Simulation summary

compound & symmetry & method & D(E) averaged from about 0.2 eV below to about 0.2 eV above E$_{F}$ [states/eV per atom] & mean Fermi velocity ⟨v$_{F}$⟩ [10⁵ m/s] \\
\hline
VMn2 & I4/mmm & DFT (PBEsol) & 1.135 & 3.171 \\